Calculated properties

compound & space group & case & method & remark & surface energy [J/m2] \\
\hline
LaNi4Cu & P-6m2 & (30-31) facet & r2SCAN & - & 1.78 \\
Ba5Ag2Bi & I4/mcm & (102) surface & r2SCAN & - & 0.40 \\
K5Na3Ta5Nb3O24 & P1 & (011) facet & r2SCAN & - & 1.19 \\
C-type AlP3O9 & Cc & (11-1) surface & r2SCAN & - & 1.19 \\
Cu2Al2Te3Se & C2 & (11-1) facet & r2SCAN & - & 0.40 \\
BiInTa2O8 & P-1 & (010) facet & r²SCAN+rVV10 & - & 1.09 \\
double perovskite Sr2EuSbO6 & - & (111) facet & r2SCAN & - & 1.18 \\
HfTaC & Pnma & (101) facet & r2SCAN & - & 2.55 \\
Bi4Te5S & Cm & (40-1) surface & r²SCAN+rVV10 & - & 0.33 \\
Sr4GeN4 & P2_1/c & (11-2) facet & r2SCAN & - & 0.77 \\
BeGeN2 & Pna2_1 & (210) facet & r2SCAN & may be polar & 2.32 \\
CdSiSb2 & I-42d & (114) surface & r²SCAN+rVV10 & - & 0.69 \\
Mg6Au & Cmcm & (100) facet & r2SCAN & - & 0.87 \\
AgCdInS3 & C2221 & (011) surface & r2SCAN & - & 0.46 \\
Fe8Si & I4/mmm & (110) surface & r2SCAN & - & 2.22 \\
InSn4Bi & C2/m & (112) facet & r2SCAN & perhaps lowered by a distortion & 0.24 \\
YSc2O4 & Pm & (201) facet & r2SCAN & - & 1.23 \\
Fe10Al6B & P-31m & (10-12) facet & r2SCAN & - & 2.00 \\
Mg8In & C2/m & (20-1) facet & r2SCAN & - & 0.62 \\
Zn4SeS3 & P-43m & (100) facet & r²SCAN+rVV10 & - & 0.86 \\
Th3OsPt2 & Pnma & (101) facet & r2SCAN & - & 1.13 \\
Mn3Fe20B6 & Fm-3m & (100) surface & r2SCAN & - & 2.61 \\
BaLaSi2 & Cmcm & (041) facet & r2SCAN & - & 0.62 \\
Sc2InO & Cmcm & (010) surface & r2SCAN & - & 1.02 \\
La3In5O12 & Pm & (010) facet & r2SCAN & - & 1.10 \\
Cd5Se4S & P3m1 & (10-11) facet & r²SCAN+rVV10 & perhaps lowered by a distortion & 0.52 \\
AgCu2AsTe4 & I-42m & (102) facet & r²SCAN+rVV10 & - & 0.41 \\
CaTi2O4 & Cmcm & (131) surface & r²SCAN+rVV10 & - & 1.50 \\
IrSbSe4 & P21/c & (001) surface & r²SCAN+rVV10 & - & 0.26 \\
AsTeSe & C2/m & (11-2) facet & r²SCAN+rVV10 & - & 0.26 \\
Zr5Cd3 & P4/mmm & (102) facet & r2SCAN & - & 1.64 \\
spinel ZnSc2O4 & - & (100) facet & r²SCAN+rVV10 & may be polar & 1.93 \\